First-principles data

C24H12B2N4S4 (#2)
functional: HSE
computed least direct gap: 1.15 eV
computed band gap with spin-orbit coupling: 1.08 eV

Sc4Mo2Si3C3 (#15)
functional: r²SCAN
states at the Fermi level per eV per atom of its element (Sc 3d): 0.29
states at the Fermi level per eV per atom of its element (Mo 4d): 0.49
states at the Fermi level per eV per atom of its element (Si 3p): 0.17
states at the Fermi level per eV per atom of its element (C 2p): 0.068

Ca3Cu4Ga2 (C2/m)
functional: r²SCAN
daylight through a 10 nm film: 38 %
width of hyperbolic range: 0.00 eV
mean interband ε2 from 800 to 2500 nm: 43

V2O4(SO4) (#62)
functional: r2SCAN+rVV10
electrons per atom (filled shells, V 3d): 2.9
band centre from the valence band top (filled shells, V 3d): -4.01 eV
electrons per atom (filled shells, S 3p): 1.3
band centre from the valence band top (filled shells, S 3p): -5.94 eV
electrons per atom (filled shells, O 2p): 4.7
band centre from the valence band top (filled shells, O 2p): -2.96 eV

CaIn6Bi2 (#12)
functional: r2SCAN+rVV10
states at Fermi level with spin-orbit coupling: 0.40 per eV per atom

Mg8Ga3Ge2 (#65)
functional: r²SCAN
formation energy: -0.18 eV/atom

Na2B29 (#44)
functional: r²SCAN
elastic constant (C11): 389 GPa
elastic constant (C12): 35.1 GPa
elastic constant (C13): 97.4 GPa
elastic constant (C22): 375 GPa
elastic constant (C23): 43.2 GPa
elastic constant (C33): 436 GPa

Ba2Ir4In13 (#36)
functional: r²SCAN
resistivity times mean free path along worst axis: 101 ×10⁻¹⁶ Ω m²

La3Ni7Al2 (#166)
functional: r²SCAN
states at the Fermi level per eV per atom of its element (La 5d): 0.54
states at the Fermi level per eV per atom of its element (La 4f): 0.076
states at the Fermi level per eV per atom of its element (Ni 3d): 0.41
states at the Fermi level per eV per atom of its element (Al 3p): 0.37

Y2Pd2Sn (#127)
functional: r²SCAN
elastic constant (C11): 142 GPa
elastic constant (C12): 69.1 GPa
elastic constant (C13): 80.1 GPa
elastic constant (C33): 119 GPa
elastic constant (C44): 37.0 GPa
elastic constant (C66): 37.6 GPa

C12H10N4 (P21/c)
functional: r2SCAN+rVV10
bulk over shear modulus: 2.51
longitudinal sound speed: 3.89 km/s
transverse sound speed: 1.98 km/s
mean sound speed: 2.22 km/s
Debye temperature: 311 K
minimum lattice thermal conductivity: 0.97 W/(m K)

K2SrMgCl6 (#14)
functional: HSE
computed band gap: 6.84 eV

CrTiMoO6 (#102)
functional: r2SCAN+U
site moments (Cr): 2.41 μB
site moments (Ti): 0.06 μB
site moments (Mo): 0.63 μB

Ba2Mg5Ag4 (Fmmm)
functional: r²SCAN
resistivity times mean free path along worst axis: 24.6 ×10⁻¹⁶ Ω m²

Li2SbPO2F6 (#1)
functional: r²SCAN
formation energy: -2.67 eV/atom

HfTiMoPt (#216)
functional: r²SCAN
mean Bader charge (Hf): 1.49 e
mean Bader charge (Ti): 1.39 e
mean Bader charge (Mo): -0.73 e
mean Bader charge (Pt): -2.15 e

Ni3OF5 (#6)
functional: r2SCAN+U
volume: 11.0 Å³/atom

LaFe2Al3 (#191)
functional: r²SCAN
mean interband ε2 from 800 to 2500 nm: 25

Hf6C2ON3 (#12)
functional: r²SCAN
permittivity at 633 nm (ε1): -14
permittivity at 633 nm (ε2): 8.4

Ba6IrTe2I3 (C2/m)
functional: r2SCAN+rVV10
mean Bader basin volume (Ba): 30.7 Å³
mean Bader basin volume (Ir): 47.4 Å³
mean Bader basin volume (Te): 54.8 Å³
mean Bader basin volume (I): 54.9 Å³

Mg2Ag2Ga (#36)
functional: r²SCAN
interband ε2 (3 eV): 9.0
interband ε2 (5 eV): 2.3

KBiSnI6 (#149)
functional: r2SCAN+rVV10
electron density of states mass: 1.1 m_e
effective density of conduction states at 300 K: 3e+19 per cm³
distance to the next conduction band: 0.10 eV
hole mass: 2.5 m_e
hole density of states mass: 4.5 m_e
effective density of valence states at 300 K: 2.4e+20 per cm³

InV3O9 (#15)
functional: r²SCAN
mean electron effective mass: 4.20 m_e

BaScF5 (C2/c)
functional: r²SCAN
field gradient Vzz (Ba): -4.05 ×10²¹ V/m²
field gradient's asymmetry (Ba): 0.03
quadrupole coupling size (Ba): 23.1 MHz
highest NQR line (Ba): 11.6 MHz
field gradient Vzz (Sc): 3.91 ×10²¹ V/m²
field gradient's asymmetry (Sc): 0.92

Cu11Mg4O15 (#6)
functional: r²SCAN
distance to the next valence band of its spin: 0.08 eV

La3Mn2N6 (#139)
functional: r²SCAN
log moment slope with log volume: 0.55
hydrostatic bulk modulus: 159 GPa

La3Cu4Al2 (#12)
functional: r²SCAN
elastic constant (C11): 90.5 GPa
elastic constant (C12): 55.7 GPa
elastic constant (C13): 57.6 GPa
elastic constant (C22): 126 GPa
elastic constant (C23): 48.5 GPa
elastic constant (C33): 91.0 GPa

BaRhZnGa (R3m)
functional: r²SCAN
interband ε2 (0.5 eV): 75
interband ε2 (0.75 eV): 34
interband ε2 (1 eV): 24
interband ε2 (1.25 eV): 19
interband ε2 (1.5 eV): 14
interband ε2 (2 eV): 11

TaNb12Pt3 (#47)
functional: r²SCAN
nearest neighbours (Nb–Nb): 2.52 Å
nearest neighbours (Nb–Pt): 2.88 Å
nearest neighbours (Ta–Nb): 2.91 Å

Sr2Ir12Si7 (#147)
functional: r²SCAN
formation energy: -0.73 eV/atom

Y3Cu7Zn2 (R-3m)
functional: r²SCAN
bulk modulus: 103 GPa

Bi2FeSnO6 (#14)
functional: r2SCAN+U
net magnetic moment: 0.00 μB/atom